Simulation summary

When As7 B8 P1 in P3m1, No. 156 is calculated with r2SCAN, the calculated E$_g$ is 1.24 eV. When Hf3Ga5 in Pmmm is calculated with HSE06, the calculated E$_g$ is 0.00 eV.